Computed values

Crystal	Space group	System	Functional	Remark	Result
a-HfO2-coated a-In3GaZn2O8	-	O atom (bonded to 1 H at 0.96 Å, 1 Zn at 2.14 Å and 2 Hf at 2.15 to 2.76 Å; bonded to the added H; 1.0 Å into the amorphous HfO2 from the interface) at interstitial H (charge +1; 0.2 Å into the amorphous HfO2 from the interface) in a stack	HSE06 ΔSCF	atoms' shifts narrowly missed their lab check; one small model of the interface	O 1s core-electron binding energy shift (ΔCEBE), zeroed at the interior average of the amorphous HfO2 film without the defect 1.92 eV
hydroxylated (001) face of anatase-phase TiO2 bearing 4.7 terminal OH groups per square nanometer	-	O atom (in ClHOTi; bonded to H and Ti; accepting an H bond from O, donating an H bond to O) of the adsorbed product of the step (O)2TiCl2* + H2O → (O)2TiCl(OH)* + HCl (earlier: TiCl4 binds at O-H and loses Cl as HCl, then the grafted group loses Cl as HCl to another O-H), adsorbate coverage of 0.78 per nm²	r2SCAN ΔSCF on r2SCAN+rVV10 geometries	not checked against measurements; the real surface's full reconstruction is left out; the product may have lower forms	O 1s CLS relative to O coordinated to 2 H in an isolated H2O molecule -3.05 eV; ΔBE_initial(O 1s) vs. O bonded to 2 H in H2O(g) 0.58 eV; final-state contribution to the O 1s core-level shift relative to O bonded to 2 H in gas-phase H2O -3.63 eV
amorphous Ga-Zn oxide (Ga:Zn = 1:5)	-	O atom (of a hydroxyl; neighbours Zn at 2.00 Å (which has 3 O), Zn at 2.10 Å (4 O), Zn at 2.20 Å (5 O); H at 0.990 Å; 0.99 Å from the defect) at interstitial H (charge -1; as a hydroxyl; nearest metals Zn at 2.3 Å, Zn at 2.4 Å, Zn at 2.6 Å, Ga at 2.6 Å and Zn at 2.6 Å)	LAK ΔSCF on r2SCAN geometries	a learned potential made the glass; metals trap two of the electrons, and in HSE06 such forms are almost never as stable as charge +1; includes a lasting rearrangement of the glass; without the cell's charged background, about 0.2 eV higher per unit of positive charge	O 1s core-level binding energy shift relative to the O average in the defect-free film 0.85 eV
amorphous In2O3	-	O atom (neighbours In at 2.12 Å (which has 6 O), In at 2.14 Å (3 O), In at 2.15 Å (6 O); 2.67 Å from the defect) at an O vacancy holding two H (charge 0; as two H on metals; the missing O was bonded to 3 In; nearest metals In at 2.2 Å, In at 2.3 Å, In at 2.4 Å, In at 3.2 Å and In at 3.2 Å)	HSE06 ΔSCF on r2SCAN geometries	not checked against measurements; a learned potential made the glass	O 1s core-level binding energy shift relative to the O average in the defect-free film -0.24 eV
a-InGaZnO (In:Ga:Zn = 3:2:1)	-	O atom (of a hydroxyl; neighbours Ga at 1.97 Å (which has 5 O), In at 2.22 Å (6 O), In at 2.47 Å (6 O); H at 0.975 Å; 0.97 Å from the defect) at interstitial H (charge +1; as a hydroxyl; nearest metals Ga at 2.4 Å, In at 2.6 Å, Ga at 2.7 Å, Ga at 2.7 Å and In at 3.2 Å)	LAK ΔSCF on r2SCAN geometries	a learned potential made the glass; without the cell's charged background, about 0.2 eV higher per unit of positive charge	O 1s core-level binding energy shift relative to the O average in the defect-free film 1.65 eV
am-Ga2O3	-	O atom (neighbours Ga at 1.83 Å (which has 4 O), Ga at 1.89 Å (5 O), Ga at 2.14 Å (5 O); 1.59 Å from the defect) at an O vacancy (charge +2; the missing O was bonded to 3 Ga; nearest metals Ga at 1.4 Å, Ga at 2.0 Å, Ga at 2.3 Å, Ga at 2.7 Å and Ga at 3.3 Å)	HSE06 ΔSCF on r2SCAN geometries	not checked against measurements; a learned potential made the glass; without the cell's charged background, about 0.2 eV higher per unit of positive charge	O 1s core-level binding energy shift relative to the O average in the defect-free film -0.68 eV
amorphous In-Ga oxide (In:Ga = 1:5)	-	O atom (neighbours Ga at 1.84 Å (which has 5 O), Ga at 1.88 Å (4 O), Ga at 2.05 Å (4 O); 2.45 Å from the defect) at an O vacancy with one H 2.2 Å away (charge -1; as H on metal; the missing O was bonded to 3 Ga; the metals nearest to the vacant site are Ga at 1.5 Å, Ga at 1.6 Å, Ga at 2.2 Å, In at 3.2 Å and Ga at 3.4 Å)	r2SCAN ΔSCF	not checked against measurements; a learned potential made the glass; metals trap two of the electrons, and in HSE06 such forms are almost never as stable as charge +1; without the cell's charged background, about 0.2 eV higher per unit of positive charge	O 1s core-level binding energy shift relative to the O average in the defect-free film -0.14 eV
SiO2/Si(110) interface	-	O atom (bonded to 3 Si at 1.75 to 1.81 Å; 2.5 Å from the defect's centre; 0.4 Å into the Si from the interface) at interstitial H (charge +1; 0.1 Å into the amorphous SiO2 from the interface) in a stack	PBEsol ΔSCF on HSE06 geometries	atoms' shifts narrowly missed their lab check; one small model of the interface	EB(O 1s, with defect) − EB(O 1s, same atom without defect) 2.05 eV; initial-state component of the O 1s CLS vs. the same atom in the defect-free cell 2.37 eV; screening part of the defect-induced O 1s core-level shift (same atom, with vs. without the defect) -0.32 eV
(110) silicon with HfO2 over an interlayer of SiO2	-	O atom (bonded to 2 Si at 1.62 Å with an angle of 138°; 3.3 Å from the defect's centre; 0.3 Å into the amorphous HfO2 from the SiO2/HfO2 interface nearest the channel's lower face) at interstitial H (charge +1; 1.2 Å into the amorphous HfO2 from the SiO2/HfO2 interface nearest the channel's lower face) in a stack	r2SCAN ΔSCF on HSE06 geometries	atoms' shifts narrowly missed their lab check; one small model of the interface	EB(O 1s, with defect) − EB(O 1s, same atom without defect) 0.33 eV
HfO2/GaN(0001) stack	-	O atom (bonded to 1 Ga at 1.97 Å and 2 Hf at 2.05 to 2.11 Å; 2.3 Å from the defect's centre; 1.0 Å into the amorphous HfO2 from the interface at the Ga face (0001) of GaN) at an O vacancy (charge +2; 2.5 Å into the amorphous HfO2 from the interface at the Ga face (0001) of GaN) in a stack	HSE06 ΔSCF	atoms' shifts narrowly missed their lab check; one small model of the interface	EB(O 1s, with defect) − EB(O 1s, same atom without defect) 0.73 eV
ordered Hf0.5Zr0.5O2	Pc, #7	tantalum-aluminum pair (Ta_Hf–Al_Zr), polar orthorhombic phase, Hf and Zr in alternate (001) planes, charge 0, atom: O with 1 Ta at 1.94 Å, 1 Zr at 2.06 Å and 1 Hf at 2.17 Å, 1.9 Å from the defect	r2SCAN ΔSCF	such values missed their lab check	O 1s XPS chemical shift vs. the equivalent site in the defect-free crystal -0.14 eV; O 1s core-level binding energy shift relative to the average over O sites in the perfect crystal 0.07 eV; initial-state term of ΔEB(O 1s) (defective minus perfect crystal, same site) -0.09 eV; screening contribution to the O 1s binding-energy shift with respect to the corresponding site in the pristine crystal -0.05 eV
a-InGaZnO (In:Ga:Zn = 4:1:1)	-	O atom (of those within 4 Å) whose 1s level changes most at an O vacancy (charge +2)	r2SCAN ΔSCF	not checked against measurements; a learned potential made the glass; without the cell's charged background, about 0.2 eV higher per unit of positive charge; some sites include a lasting rearrangement of the glass	O 1s BE shift vs. the defect-free film's O mean (average of 31 sites) 0.35 eV; shift in O 1s core-electron binding energy (ΔCEBE) from the O average of the film without defects, minimum of 31 sites -0.74 eV; O 1s core-level binding energy shift relative to the O average in the defect-free film (maximum over 31 sites) 1.06 eV; O 1s core-level binding energy shift relative to the O average in the defect-free film, averaged over the 5 sites bonded to 2 In and 1 Ga 0.49 eV; avg. ΔBE(O 1s) (4 sites bonded to 2 In + 1 Ga + 1 Zn, vs. mean O BE of the defect-free film) 0.70 eV; average O 1s binding energy shift of the 5 O atoms coordinated by 3 In, with respect to the O average in the defect-free film 0.07 eV
amorphous indium gallium oxide with an atomic In:Ga ratio of 2:1	-	O atom (neighbours Ga at 1.96 Å (which has 5 O), In at 2.08 Å (6 O), In at 2.08 Å (5 O); 2.61 Å from the defect) at an O vacancy holding one H (charge +1; as H on metal; the missing O was bonded to 4 In; nearest metals In at 2.2 Å, In at 2.2 Å, In at 2.4 Å, In at 2.6 Å and In at 3.6 Å)	LAK ΔSCF on r2SCAN geometries	not checked against measurements; a learned potential made the glass; without the cell's charged background, about 0.2 eV higher per unit of positive charge	O 1s core-level binding energy shift relative to the O average in the defect-free film -0.42 eV
amorphous indium zinc oxide with an atomic In:Zn ratio of 2:1	-	O atom (of a hydroxyl; neighbours Zn at 2.03 Å (which has 5 O), Zn at 2.05 Å (4 O), Zn at 2.18 Å (6 O); H at 0.971 Å; 0.97 Å from the defect) at interstitial H (charge -1; as a hydroxyl; nearest metals Zn at 2.4 Å, Zn at 2.5 Å, Zn at 2.5 Å, Zn at 2.6 Å and In at 3.0 Å)	LAK ΔSCF on r2SCAN geometries	a learned potential made the glass; it may ionize in a larger cell; metals trap two of the electrons, and in HSE06 such forms are almost never as stable as charge +1; without the cell's charged background, about 0.2 eV higher per unit of positive charge	O 1s core-level binding energy shift relative to the O average in the defect-free film 0.86 eV
a-InGaZnO (In:Ga:Zn = 5:1:6)	-	O atom (neighbours Ga at 1.86 Å (which has 4 O), Zn at 2.03 Å (3 O), In at 2.15 Å (6 O), Zn at 2.45 Å (5 O); 3.5 Å from the defect) at an O vacancy with one H 3.7 Å away (charge -1; as H on metal; the missing O was bonded to 2 In and 2 Zn; the metals nearest to the vacant site are Zn at 1.8 Å, In at 2.0 Å, Zn at 2.3 Å, In at 2.7 Å and In at 3.4 Å)	LAK ΔSCF on r2SCAN geometries	not checked against measurements; a learned potential made the glass; it may ionize in a larger cell; metals trap two of the electrons, and in HSE06 such forms are almost never as stable as charge +1; without the cell's charged background, about 0.2 eV higher per unit of positive charge	O 1s core-level binding energy shift relative to the O average in the defect-free film -0.47 eV
hydroxylated hexagonal La2O3(0001) surface at a coverage of 10.0 OH nm⁻²	-	surface O atom (bonded to H and 2 La, and to Al of the adsorbate; donating an H bond to O; 0.1 Å above the adsorbate-free surface's top heavy atom) beside the adsorbed product of the step O-H* + AlMe2(OiPr) → O-AlMe(OiPr)* + CH4, adsorbate coverage of 0.83 per nm²	r2SCAN ΔSCF on r2SCAN+rVV10 geometries	its lab check passed, but had no case like this; one of several forms of this termination; the surface is metastable, as it has a lower form; the substrate's O line converged slowly; the product may have lower forms; a little less sure, as it converged slowly	ΔEB(O 1s) relative to the substrate line 3.11 eV; final-state component of the O 1s CLS (referenced to the substrate line) 1.53 eV
a-HfO2 between two TiN(001) contacts	-	added O atom (bonded to 2 Hf at 1.95 to 2.03 Å and 1 Ti at 2.01 Å; 1.9 Å into the amorphous HfO2 from the electrode's outer plane) at interstitial O (1.9 Å into the amorphous HfO2 from the electrode's outer plane) in a stack	PBEsol ΔSCF on r2SCAN geometries	atoms' shifts narrowly missed their lab check; one small model of the interface; the stack has a lower, rebuilt form; includes a wider rearrangement of the stack; atoms move off their sites; the shift's zero is unsure by a few tenths of an eV	O 1s binding energy shift with respect to the average in defect-free amorphous HfO2 at 3–5.5 Å from the metal -0.48 eV; initial-state term of ΔEB(O 1s) relative to the mean EB at 3–5.5 Å from the metal in defect-free amorphous HfO2 -0.31 eV; O 1s final-state shift relative to the mean line of defect-free amorphous HfO2 between 3 and 5.5 Å from the metal -0.17 eV
amorphous ZrO2 on amorphous Al2O3	-	O atom (bonded to 3 Zr at 2.06 to 2.29 Å; 3.2 Å from the defect's centre; 5.8 Å into the amorphous ZrO2 from the other interface) at an O vacancy (charge +1; spin moment 1 μB; 5.7 Å into the amorphous ZrO2 from the interface) in a stack	HSE06 ΔSCF	atoms' shifts narrowly missed their lab check; one small model of the interface; the mean of any spin-split line	O 1s core-electron binding energy shift (ΔCEBE), zeroed at the interior average of the amorphous ZrO2 film without the defect -0.02 eV
a-InGaZnO (In:Ga:Zn = 2:1:3)	-	O atom (neighbours Ga at 1.84 Å (which has 4 O), Zn at 1.87 Å (4 O), In at 2.19 Å (6 O); 2.65 Å from the defect) at an O vacancy (charge +2; the missing O was bonded to 2 In and 1 Zn; nearest metals In at 2.3 Å, In at 2.5 Å, Zn at 2.8 Å, Ga at 2.9 Å and Ga at 3.0 Å)	LAK ΔSCF on r2SCAN geometries	not checked against measurements; a learned potential made the glass; without the cell's charged background, about 0.2 eV higher per unit of positive charge	O 1s core-level binding energy shift relative to the O average in the defect-free film 0.39 eV
bare W(110)	-	O atom (bonded to 3 W of the surface) of the adsorbed product of the step OH* → O* + H* (earlier: OH is adsorbed alone), coverage 0.88 per nm²	r2SCAN ΔSCF on r2SCAN+rVV10 geometries	not checked against measurements; the product may have lower forms	EB(O 1s) + Φ(adsorbate-free surface) − EB(O 1s of O bonded to 2 H in gas-phase H2O) -4.50 eV; initial-state O 1s binding energy shift (vs. O bound to 2 H in gaseous H2O, work function of the adsorbate-free surface added) 1.45 eV; final-state (FS) term of the O 1s CLS (ref. O bound to 2 H in H2O gas, adsorbate-free surface WF added) -5.95 eV
a-HfO2 between two Ti3AlC(001) contacts	-	O atom (bonded to 4 Hf at 2.03 to 2.81 Å; 3.4 Å from the defect's centre; 4.5 Å into the amorphous HfO2 from the electrode's outer plane) at N on O's site (1.6 Å into the amorphous HfO2 from the electrode's outer plane) in a stack	r2SCAN ΔSCF	atoms' shifts narrowly missed their lab check; one small model of the interface; the stack's own moments are left out; the shift's zero is unsure by a few tenths of an eV	O 1s binding energy shift with respect to the average in defect-free amorphous HfO2 at 3–5.5 Å from the metal -0.49 eV
monoclinic HfO2	P21/c	Al on Hf's site next to Sr on Hf's site, charge -3, atom: O with 1 Al at 1.80 Å, 1 Hf at 2.01 Å and 1 Sr at 2.37 Å, 1.8 Å from the defect	PBEsol ΔSCF on r2SCAN geometries	such values missed their lab check	O 1s XPS chemical shift vs. the equivalent site in the defect-free crystal -1.43 eV; O 1s core-level binding energy shift relative to the average over O sites in the perfect crystal -1.66 eV
amorphous In-Ga-Zn oxide (In:Ga:Zn = 1:3:6)	-	O atom (neighbours Ga at 1.85 Å (which has 4 O), Zn at 2.01 Å (3 O), Zn at 2.07 Å (5 O), Ga at 2.13 Å (5 O); 2.76 Å from the defect) at an O vacancy (charge 0; the missing O was bonded to 1 Ga and 3 Zn; nearest metals Zn at 1.7 Å, Zn at 1.7 Å, Zn at 1.9 Å, Ga at 2.1 Å and Ga at 3.3 Å)	LAK ΔSCF on r2SCAN geometries	not checked against measurements; a learned potential made the glass	O 1s core-level binding energy shift relative to the O average in the defect-free film 0.03 eV
a-InGaZnO (In:Ga:Zn = 1:4:1)	-	O atom (neighbours Ga at 1.90 Å (which has 4 O), Ga at 1.93 Å (5 O), Ga at 2.01 Å (5 O), Zn at 2.05 Å (4 O); 2.34 Å from the defect) at an O vacancy (charge 0; the missing O was bonded to 1 In, 1 Ga and 2 Zn; nearest metals Zn at 1.7 Å, In at 1.7 Å, Zn at 1.8 Å, Ga at 2.4 Å and Ga at 3.6 Å)	HSE06 ΔSCF on r2SCAN geometries	not checked against measurements; a learned potential made the glass	O 1s core-level binding energy shift relative to the O average in the defect-free film 0.85 eV